compound; space group; system; functional; result
MgRh6As4; P-6m2; Fe substituting for Rh (4-fold site), 1 in 18; GGA-PBEsol; "lattice constant a 7.209 Å; lattice constant c 3.623 Å; mean distance from the doped site to its 4 nearest neighbours 2.346 Å; change in volume per atom -0.841 %"
scheelite-type ZnCaF4; -; -; HSE06@PBE; calculated smallest direct gap 7.728 eV